Task: estimate the r²SCAN-D4/SMD//B3LYP-D4 result for the reaction Si(OH)₃-SiF₃ + OH⁻ (Si-Si cleavage, aqueous, Si cluster model) (3 added explicit waters, c(etchant) = 1 mol/L, along the associative path) (remark: this method missed its lab check).
Answer: reactant-complex free energy at 25 °C, referenced to the free reactants -39.4 kJ/mol, Gibbs free energy of the first transition state (Si-O bond formation and 2 H transfers) relative to the separated reactants at 25 °C 16.9 kJ/mol, relative Gibbs energy of intermediate 1 (adduct, 25 °C, separated reactants = 0) -27.0 kJ/mol, G_rel of the second TS (Si–Si bond rupture, 25 °C, zero at the isolated reactants) -6.9 kJ/mol, ΔG of the second intermediate vs. separated reactants (bond broken, new group bound to the center, 25 °C) -60.3 kJ/mol and Gibbs free energy of intermediate 3 (bond cleaved, new group on the central atom) relative to the separated reactants at 25 °C -3.8 kJ/mol

Q: What does LAK with a full core hole on r²SCAN geometries give for an O atom (of a hydroxyl; neighbours In at 2.12 Å (which has 5 O), In at 2.25 Å (6 O), In at 2.44 Å (6 O); H at 1.042 Å; 1.04 Å from the defect) at interstitial H (charge +1; as a hydroxyl; nearest metals In at 2.6 Å, In at 2.6 Å, In at 2.7 Å, In at 2.7 Å and In at 2.8 Å) in amorphous multicomponent oxide with In, Ga and Zn cations in a mole ratio of 5:1:3 (remark: such values missed their lab check; a learned potential made the glass)?
A: The O K-edge XAS onset shift vs. the same atom in the defect-free structure is 1.54 eV and the O K-edge absorption centroid shift relative to the same atom without the defect is 1.43 eV.

Q: What does PBEsol on HSE06 geometries give for a Bi–C defect pair (Bi_Si–C_Si) in diamond cubic Si (Fd3̄m) (charge 0, spin 1/2, about C3v symmetry, nucleus: Si with 4 Si at 2.35 to 2.36 Å, 9.35 Å from the atom with the most spin, mean of 3 alike) (remark: rough, as it's sensitive to the k-mesh; the isotropic part lacks core polarization)?
A: The Fermi-contact hyperfine coupling a for silicon-29 is -12.5 MHz and the axial component b of the ²⁹Si hyperfine tensor (A∥ = a + 2b) is -0.11 MHz.

Task: estimate the DFT-PBEsol result for the N-doped Σ5 (001) twist grain boundary of fcc Ir (solute coverage 1.35 atoms/nm²) (remark: the same calculation in r2SCAN missed its lab check).
Answer: segregation energy at the most stable site, relative to the most stable site in bulk Ir (negative = bound) -1.70 eV